DFT results

HSE06 gives S on Si's site near the interface of pseudomorphic Si0.75Ge0.25 on Si(001) (3.3 Å from interface 1 on the Si0.75Ge0.25 side) (remark: one site in one model; shallow levels aren't counted) a q(EF = E_VBM), Si0.75Ge0.25 of 2 e and an equilibrium charge state with EF at the conduction band edge of Si0.75Ge0.25 of 0.00 e. r²SCAN predicts that a Si vacancy near the SiO2/relaxed Si0.75Ge0.25(001) interface (7.9 Å from interface 1 on the Si0.75Ge0.25 side, at a site with 1 Ge and 3 Si nearest neighbours) (remark: one site in one model; shallow levels aren't counted; the defect moves or rebonds away from this site) has a q(EF = E_VBM), Si0.75Ge0.25 of 0.00 e and an equilibrium charge state with EF at the conduction band edge of Si0.75Ge0.25 of -2 e. HSE06 predicts that a near-interface germanium interstitial in HfO2/SiO2/strained Si0.75Ge0.25(001) (lattice-matched in plane to Si) (7.0 Å into the Si0.75Ge0.25 from interface 4, the lower (001) face of Si0.75Ge0.25 against SiO2, bonded to 2 Ge + 4 Si at charge +2, bonded to 3 Si at charge -2) (remark: one site in one model; shallow levels aren't counted) has a q(EF = E_VBM), Si0.75Ge0.25 of 2 e and an equilibrium charge state with EF at the conduction band edge of Si0.75Ge0.25 of -1 e.